When AuBa2N (R-3m, rhombohedral) is calculated with DFT (PBEsol), the G_Hill is 18.36 GPa, the VRH-averaged elastic modulus E is 48.18 GPa, the second-order elastic constant C11 is 60.81 GPa, the second-order elastic constant C12 is 30.71 GPa and the second-order elastic constant C13 is 30.67 GPa.
When ordered Hf0.5Zr0.5O2 (Cmmm, orthorhombic) is calculated with r2SCAN meta-GGA, the G_Hill is 105.3 GPa, the VRH-averaged elastic modulus E is 273.1 GPa, the Hill-averaged Poisson ratio is 0.297, the longitudinal sound speed in the polycrystalline material is 7.064 km s⁻¹ and the polycrystalline transverse sound velocity is 3.796 km s⁻¹.
We ran PET-OMat-S (machine-learned potential) on SnGeSi4N8 (I-4, tetragonal) and found that its G_Hill is 112.8 GPa, its VRH-averaged elastic modulus E is 287.9 GPa, its second-order elastic constant C11 is 319.6 GPa, its second-order elastic constant C12 is 159.0 GPa, its second-order elastic constant C13 is 169.3 GPa and its second-order elastic constant C33 is 293.7 GPa.
When TlK2As (Amm2, orthorhombic) is calculated with SevenNet-0 (machine-learned potential), the G_Hill is 7.44 GPa, the VRH-averaged elastic modulus E is 19.13 GPa, the Hill-averaged Poisson ratio is 0.286, the longitudinal sound speed in the polycrystalline material is 2.506 km s⁻¹, the polycrystalline transverse sound velocity is 1.373 km s⁻¹ and the elastic-constant Debye temperature TD is 136.0 K.
We ran PET-OMat-S (machine-learned potential) on Al6Zn2Zr3Hf (R3m, rhombohedral) and found that its G_Hill is 90.46 GPa, its VRH-averaged elastic modulus E is 214.1 GPa, its second-order elastic constant C11 is 234.7 GPa, its second-order elastic constant C12 is 50.23 GPa, its second-order elastic constant C13 is 51.52 GPa and its second-order elastic constant C33 is 238.7 GPa.
When TaZrCrC3 (Imm2, orthorhombic) is calculated with SevenNet-0 (machine-learned potential), the G_Hill is 118.3 GPa, the VRH-averaged elastic modulus E is 306.1 GPa, the Hill-averaged Poisson ratio is 0.293, the longitudinal sound speed in the polycrystalline material is 6.741 km s⁻¹, the polycrystalline transverse sound velocity is 3.646 km s⁻¹ and the elastic-constant Debye temperature TD is 541.5 K.
We ran GFN1-xTB (tight binding) on Ga4P2AsSb (P3m1, trigonal) and found that its G_Hill is 27.67 GPa, its VRH-averaged elastic modulus E is 72.31 GPa, its second-order elastic constant C11 is 99.97 GPa, its second-order elastic constant C12 is 49.94 GPa, its second-order elastic constant C13 is 32.41 GPa and its second-order elastic constant C33 is 132.3 GPa.
Experimentally, WS2 (P63/mmc) has a Young's modulus of 302.4 GPa (monolayer). We ran GFN1-xTB (tight binding) on tungstenite (WS2) (P63/mmc, hexagonal) (remark: doubtful: it relaxed to a cell whose proportions differ from the given one's by over 8%) and found that its G_Hill is 36.85 GPa, its VRH-averaged elastic modulus E is 92.58 GPa, its second-order elastic constant C11 is 204.7 GPa, its second-order elastic constant C12 is 39.99 GPa and its second-order elastic constant C13 is 15.18 GPa.
We ran SevenNet-l3i5 (machine-learned potential) on ordered LaP0.8Sb0.2 (R-3m, rhombohedral) and found that its G_Hill is 34.39 GPa, its VRH-averaged elastic modulus E is 88.76 GPa, its second-order elastic constant C11 is 111.0 GPa, its second-order elastic constant C12 is 43.37 GPa, its second-order elastic constant C13 is 55.12 GPa and its second-order elastic constant C33 is 106.3 GPa.
When Al5NiCo4 (P4/mmm, tetragonal) is calculated with EAM (force field), the G_Hill is 28.40 GPa, the VRH-averaged elastic modulus E is 79.16 GPa, the second-order elastic constant C11 is 136.7 GPa, the second-order elastic constant C12 is 121.3 GPa, the second-order elastic constant C13 is 120.8 GPa and the second-order elastic constant C33 is 125.7 GPa.
When Al3InSbAs3 (P1, triclinic) is calculated with PET-OMat-S (machine-learned potential), the G_Hill is 31.88 GPa, the VRH-averaged elastic modulus E is 80.51 GPa, the Hill-averaged Poisson ratio is 0.263, the empirical Vickers hardness estimate is 4.813 GPa, the longitudinal sound speed in the polycrystalline material is 4.833 km s⁻¹ and the polycrystalline transverse sound velocity is 2.741 km s⁻¹.
We ran r2SCAN meta-GGA on CdLaPTe (R-3m, rhombohedral) and found that its G_Hill is 11.98 GPa, its VRH-averaged elastic modulus E is 30.39 GPa, its second-order elastic constant C11 is 71.62 GPa, its second-order elastic constant C12 is 20.44 GPa and its second-order elastic constant C13 is 7.89 GPa.